LDA predicts that a sheet of ScNbP2Br2 [Pm] (1 layer) (remark: doubtful) has an electron affinity of 4.92 eV. Experiment gives HfO2 (phase not stated) an electron affinity of 2.5 eV. r2SCAN predicts that the (100) hafnium dioxide surface [C2/m] (6.3 Å film) has an electron affinity of 2.19 eV. PBEsol gives Cd2Zn2SnGeO8 [Pmm2] a mean distance from Ge to its 6 nearest neighbours of 1.984 Å. PBE gives molybdenum-site vanadium (site 1 of 3) in MoSTe [Cm] (1 in 9) (remark: doubtful: it includes the strain energy of another functional's geometry) a substitution energy of 0.19 eV. PBEsol predicts that ScInN2 [R-3m] has a calculated smallest direct gap of 2.526 eV. PBE+D3(BJ) predicts that an In_Zn center in zinc(II) oxide [F-43m] (1 in 16) (remark: doubtful: it includes the strain energy of another functional's geometry) has a substitution energy of 0.79 eV. r2SCAN predicts that the (110) alpha-elemental tin surface [Fd-3m] (4.7 Å film, hydrogen-capped) has an ionization potential of 5.03 eV. PBE predicts that the (0001) LiFe6Ge4 surface [R-3m] (12.7 Å film) (remark: not the ground state) has a calculated band gap of 0.00 eV. r²SCAN+D3(BJ) gives Sn3ZnO4 [Pmm2] a hole mass (harmonic mean over directions) of 0.544 m_e. LDA gives the (11-20) surface of AlBAs2 [R3m] (12.8 Å film) a surface energy of 0.69 J/m2. PBE gives a neutral V_O center in ScInO3 [R3c] (40-atom cell, from the pure elements) (remark: doubtful: it includes the strain energy of another functional's geometry) a formation energy of 4.19 eV. PBE predicts that In2Ga3As5 [C2] (remark: doubtful: it includes the strain energy of another functional's geometry) has a formation energy of -0.29 eV/atom. HSE06@PBE predicts that the (11-20) GaAlO3 surface [R-3] (9.9 Å film) has an ionization potential of 8.41 eV. PBE gives the (0001) surface of Pb3Sn [P63/mmc] (14.1 Å film) (remark: doubtful: it includes the strain energy of another functional's geometry) a surface energy of 0.31 J/m2. PBEsol predicts that a neutral V_O center (site 1 of 2) in Na2LiN3O6 [Cm] (24-atom cell, from the pure elements) has a formation energy of 2.93 eV. revPBE gives the (001) rutile stannic oxide surface (8.0 Å film) (remark: doubtful: it includes the strain energy of another functional's geometry) a surface energy of 1.65 J/m2. PBEsol gives a neutral V_Se center in ZnGa2S2Se2 [Cmm2] (28-atom cell, from the pure elements) (remark: doubtful: it includes the strain energy of another functional's geometry) a formation energy of 2.17 eV. PW91 gives a (100) film of WP (about 9 Å thick) a work function of 4.99 eV. r2SCAN gives the (001) Cu2MnSn surface [Cmcm] (6.5 Å film) (remark: doubtful) a spin polarisation near the Fermi level of -2.99 %. LDA gives a sheet of Sn2BiNbO6 [R3] (1 layer) an ionization potential of 5.62 eV. SCAN predicts that Si substituting for I in LiIO3 [P3] (1 in 6) (remark: doubtful: it includes the strain energy of another functional's geometry) has a substitution energy of -3.83 eV. r2SCAN gives a neutral V_In center (site 3 of 3) in In7Te10 [R32] (34-atom cell) a calculated widest gap near the Fermi level of 1.109 eV and a calculated gap between filled and empty levels of 0.000 eV. PBEsol gives L10 NiPd a density of states within about 0.4 eV of the Fermi level of 1.502 states/eV per atom, a spin polarisation near the Fermi level of -56.15 %, a largest spin moment on one atom of 0.766 μB, a Drude plasma energy (mean over directions) of 7.082 eV, a Drude plasma energy (in the basal plane) of 7.090 eV and a Drude plasma energy (along c) of 7.066 eV. PBEsol gives the (11-20) surface of WSiC2 [R3m] (9.3 Å film) a work function of 4.72 eV.